Simulation summary

formula & symmetry & functional & electronic band gap at the r2SCAN level without SOC [eV] & experimental value \\
\hline
Ba3CaGe2O8 & P-3m1 & r2SCAN & 5.04 & - \\
Li2HgZnF6 & R3 & r2SCAN & 3.08 & - \\
Ac2GeF8 & C2 & r2SCAN & 4.87 & - \\
C$_{10}$H$_{10}$Br$_{2}$N$_{2}$O$_{3}$ & P$\bar{1}$ & r2SCAN & 3.37 & - \\
AgAlSnTe$_{4}$ & I$\bar{4}$ & r2SCAN & 0.80 & - \\
ordered LiHf$_{0.5}$Ti$_{0.5}$RhSn & P$\bar{4}$m2 & r2SCAN & 1.27 & - \\
Cs$_{2}$Rb$_{2}$P$_{2}$O$_{7}$ & C2/m & r2SCAN & 5.20 & - \\
Cs$_{3}$TeSe & P$\bar{6}$ & r2SCAN & 1.36 & - \\
Ca$_{3}$BiP & P2$_{1}$/m & r2SCAN & 0.68 & - \\
CuAs$_{4}$S$_{3}$Cl & Pbcm & r2SCAN & 1.75 & - \\
Hf$_{2}$TiSe$_{6}$ & C2/m & r2SCAN & 0.20 & - \\
Ag$_{2}$BeSiO$_{4}$ & Pca2$_{1}$ & r2SCAN & 1.23 & - \\
calcium pyrotantalate & Cmcm & r2SCAN & 3.42 & - \\
K$_{3}$SeF$_{7}$ & P4/mbm & r2SCAN & 4.58 & - \\
Fr$_{3}$OsH$_{7}$ & Fmm2 & r2SCAN & 2.25 & - \\
trichloromethane & Pnma & r2SCAN & 5.02 & - \\
LiBa2LaTe4 & P2/m & r2SCAN & 1.28 & - \\
Cs$_{2}$ZnSiO$_{4}$ & Cmc2$_{1}$ & r2SCAN & 4.12 & - \\
C11H8AgN3O3S & P-1 & r2SCAN & 2.57 & - \\
ordered Cs$_{0.5}$K$_{0.5}$BF$_{4}$ & R$\bar{3}$m & r2SCAN & 9.02 & - \\
Ba$_{3}$SiSe$_{5}$ & Pnma & r2SCAN & 2.64 & band gap 2.58 eV (orthorhombic) \\
NaMg$_{3}$AlMo$_{5}$O$_{20}$ & P$\bar{1}$ & r2SCAN & 4.09 & - \\
Ca$_{3}$SbBr$_{3}$ & Pm$\bar{3}$m & r2SCAN & 1.96 & - \\
β-trisodium hexafluoroaluminate & Immm & r2SCAN & 7.03 & - \\
NaPb2BiCl8 & P2/m & r2SCAN & 3.39 & - \\
ScInTeO6 & P312 & r2SCAN & 3.38 & - \\
Mg$_{2}$ZnF$_{6}$ & Pnnm & r2SCAN & 6.14 & - \\
C$_{18}$H$_{12}$Br$_{2}$S$_{4}$ & P2$_{1}$/c & r2SCAN & 1.73 & - \\
CsTlBr$_{3}$ & R$\bar{3}$ & r2SCAN & 0.73 & - \\
Ag$_{8}$SnTe$_{6}$ & Pmn2$_{1}$ & r2SCAN & 0.46 & - \\
AgBiMo$_{2}$O$_{8}$ & I$\bar{4}$ & r2SCAN & 2.37 & - \\
C$_{12}$H$_{20}$MgN$_{2}$ & P$\bar{1}$ & r2SCAN & 1.74 & - \\